Calculations on an α-In2Se3-type monolayer of Al2Te3 (relaxed from a polar start, fourfold metal below and sixfold above) with r²SCAN (remark: not checked against measurements) yield a unit-cell parameter of 4.103 Å, a vertical centre-to-centre distance between the highest and lowest atoms of 6.84 Å, a central-anion displacement above the metal mid-height of 0.423 Å, an out-of-plane 2D polarization (positive upward) of -12.58 pC/m and an electrostatic potential difference (top vacuum minus bottom vacuum) of -1.421 V.

Calculations on a bilayer of GaSe-type GaInS2 (S-Ga-In-S from the bottom) on GaSe sliding from AbbA BaaB to AbbA CbbC stacking (sites lettered from the bottom, anions in capitals, strained to a common lattice) with rev-vdW-DF2 (remark: not checked against measurements) yield a unit-cell parameter of 3.759 Å, a change in the electrostatic potential step (top vacuum minus bottom vacuum) of 3.8 mV and a switchable vertical polarization in 2D (half the absolute difference in areal dipole density between the two states) of 0.017 pC/m.

Calculations on a bilayer of ZrSSe (S-Zr-Se from the bottom) on SnS2 sliding from AbC AbC to AbC BcA stacking (sites lettered from the bottom, anions in capitals, strained to a common lattice) with optB86b-vdW (remark: not checked against measurements) yield a unit-cell parameter of 3.688 Å, a change in the electrostatic potential step (top vacuum minus bottom vacuum) of 17.7 mV and a switchable vertical polarization in 2D (half the absolute difference in areal dipole density between the two states) of 0.078 pC/m.

Calculations on a 5-layer stack of InSe in AbbA CaaC AbbA BccB CaaC stacking (sites lettered from the bottom, anions in capitals) with optB86b-vdW (remark: not checked against measurements) yield a lattice parameter fixed to that of the isolated monolayer of 4.022 Å, a potential step (top vacuum minus bottom vacuum) of -11.6 mV and an out-of-plane 2D polarization (positive upward) of -0.103 pC/m.

Calculations on a bilayer of boron phosphide on MoSSe (S-Mo-Se from the bottom) sliding from AbA Bc to AbA Ca stacking (sites lettered from the bottom, anions in capitals, strained to a common lattice) with r2SCAN+rVV10 (remark: not checked against measurements) yield a unit-cell parameter of 3.216 Å, a biaxial strain of the MoSSe (S-Mo-Se from the bottom) layer of -0.62 %, an unsigned potential step across a free-standing MoSSe layer on this lattice of 0.747 V, a biaxial strain of the boron phosphide layer of 0.53 % and an interlayer binding energy (in AbA Bc stacking) of 20.24 meV/Å².

Calculations on MoS2 (6 layers) in stacking configuration AbA→BcB→CaC→AbA→CaC→BcB (sites lettered from the bottom, anions in capitals) with rev-vdW-DF2 (remark: not checked against measurements) yield a lattice parameter fixed to that of the isolated monolayer of 3.163 Å, a potential step (top vacuum minus bottom vacuum) of -63.5 mV and an out-of-plane 2D polarization (positive upward) of -0.562 pC/m.

Calculations on the GaSe-type Ga2SeTe bilayer (upper layer Te-Ga-Ga-Se, lower layer Se-Ga-Ga-Te, from the bottom) sliding from AbbA BccB to AbbA CaaC stacking (sites lettered from the bottom, anions in capitals) with r2SCAN+rVV10 (remark: not checked against measurements) yield a lattice parameter fixed to that of the isolated monolayer of 3.914 Å, a magnitude of the electrostatic potential step across a lone GaSe-type Ga2SeTe layer on this lattice of 0.357 V, a change in the electrostatic potential step (top vacuum minus bottom vacuum) of 56.5 mV, a switchable vertical polarization in 2D (half the absolute difference in areal dipole density between the two states) of 0.250 pC/m, an interlayer E_bind of 15.13 meV Å⁻² and an interlayer slip barrier of 15.25 meV per unit cell.

Calculations on a bilayer of GaSe-type Ga2SSe (S-Ga-Ga-Se from the bottom) on GaSe sliding from AbbA BaaB to AbbA CbbC stacking (sites lettered from the bottom, anions in capitals, strained to a common lattice) with rev-vdW-DF2 (remark: not checked against measurements) yield a unit-cell parameter of 3.736 Å, a change in the electrostatic potential step (top vacuum minus bottom vacuum) of 3.2 mV and a switchable vertical polarization in 2D (half the absolute difference in areal dipole density between the two states) of 0.014 pC/m.

With optB86b-vdW, we obtain for a bilayer of WSiGeN4 (N-Ge-N-W-N-Si-N from the bottom) on MoSi2N4 sliding from AbBcBbA BcCaCcB to AbBcBbA CaAbAaC stacking (sites lettered from the bottom, anions in capitals, strained to a common lattice) (remark: not checked against measurements) a unit-cell parameter of 2.929 Å, a change in the electrostatic potential step (top vacuum minus bottom vacuum) of -223.0 mV, a switchable vertical polarization in 2D (half the absolute difference in areal dipole density between the two states) of 0.987 pC/m and a peak interlayer shear stress (out of AbBcBbA BcCaCcB stacking) of 561 MPa.

With r²SCAN, we obtain for an α-In2Se3-type monolayer of GaInS3 (S-Ga-S-In-S from the bottom) (relaxed from a polar start, fourfold metal below and sixfold above) (remark: not checked against measurements) a unit-cell parameter of 3.764 Å, a vertical centre-to-centre distance between the highest and lowest atoms of 6.08 Å, a central-anion displacement above the metal mid-height of 0.263 Å, an out-of-plane 2D polarization (positive upward) of -15.14 pC/m and an electrostatic potential difference (top vacuum minus bottom vacuum) of -1.710 V.

With optB86b-vdW, we obtain for an antiparallel bilayer of CdI2-type ZnBr2 on SnS2 sliding from AbC AcB to AbC BaC stacking (sites lettered from the bottom, anions in capitals, strained to a common lattice) (remark: not checked against measurements) a unit-cell parameter of 3.694 Å, a change in the electrostatic potential step (top vacuum minus bottom vacuum) of -22.9 mV and a switchable vertical polarization in 2D (half the absolute difference in areal dipole density between the two states) of 0.101 pC/m.

Calculations on a bilayer of BiTeI (I-Bi-Te from the bottom) on BiTeI (Te-Bi-I from the bottom) sliding from AbC AcB to AbC BaC stacking (sites lettered from the bottom, anions in capitals) with rev-vdW-DF2 (remark: not checked against measurements) yield a lattice parameter fixed to that of the isolated monolayer of 4.354 Å, a change in the electrostatic potential step (top vacuum minus bottom vacuum) of -12.3 mV, a switchable vertical polarization in 2D (half the absolute difference in areal dipole density between the two states) of 0.054 pC/m, a 2D elastic coefficient C11 for an individual layer of 28.5 N/m and a 2D elastic coefficient C12 for an individual layer of 8.0 N/m.

Calculations on a 6-layer stack of WS2 in AbA BcB CaC BcB CaC AbA stacking (sites lettered from the bottom, anions in capitals) with LDA (remark: not checked against measurements) yield a lattice parameter fixed to that of the isolated monolayer of 3.131 Å, a potential step (top vacuum minus bottom vacuum) of -239.3 mV and an out-of-plane 2D polarization (positive upward) of -2.119 pC/m.

With optB86b-vdW, we obtain for a bilayer of α-In2Se3-type In2Te3 (fourfold side down) on α-In2Se3-type In2Te3 (fourfold side up) sliding from AcBbA BcCaB to AcBbA CaAbC stacking (sites lettered from the bottom, anions in capitals) (remark: not checked against measurements; a layer's own planes slip at some shifts, so it may keep its form only by symmetry) a lattice parameter fixed to that of the isolated monolayer of 4.336 Å, a change in the electrostatic potential step (top vacuum minus bottom vacuum) of 86.5 mV and a switchable vertical polarization in 2D (half the absolute difference in areal dipole density between the two states) of 0.383 pC/m.